First-principles data

La4O4SeS2 (Amm2), temperature: 300, mass of: Se, mass: 32.1 by Boltzmann equation in r²SCAN, with Se's mass set to 32.1 → r2SCAN Boltzmann-transport lattice thermal conductivity κ_lat at 300 K, averaged over x, y and z, with the mass of one element artificially changed 6.57 W/m·K, lattice thermal conductivity along the most conductive direction at 300 K (BTE, r2SCAN, atomic mass of one element changed) 8.57 W/m·K, minimum over directions of the lattice thermal conductivity κl at 300 K from r2SCAN Boltzmann transport with mass substitution on one element 4.21 W/m·K, κ_lat anisotropy ratio (max/min) at 300 K from the r2SCAN phonon BTE with mass substitution on a single element 2.04, isotopically pure average lattice thermal conductivity at 300 K (r2SCAN, BTE, one element's mass changed) 6.59 W/m·K, mean relative phonon linewidth at 300 K (BTE, r2SCAN, one element's mass changed) 1.71 %
Y3InS6 (R3), temperature: 300, mass of: Y, mass: 45.0 by Boltzmann equation in r²SCAN, with Y's mass set to 45 → r2SCAN Boltzmann-transport lattice thermal conductivity κ_lat at 300 K, averaged over x, y and z, with the mass of one element artificially changed 2.64 W/m·K, lattice thermal conductivity along the most conductive direction at 300 K (BTE, r2SCAN, atomic mass of one element changed) 2.84 W/m·K, minimum over directions of the lattice thermal conductivity κl at 300 K from r2SCAN Boltzmann transport with mass substitution on one element 2.55 W/m·K, κ_lat anisotropy ratio (max/min) at 300 K from the r2SCAN phonon BTE with mass substitution on a single element 1.11, isotopically pure average lattice thermal conductivity at 300 K (r2SCAN, BTE, one element's mass changed) 2.65 W/m·K, mean relative phonon linewidth at 300 K (BTE, r2SCAN, one element's mass changed) 2.48 %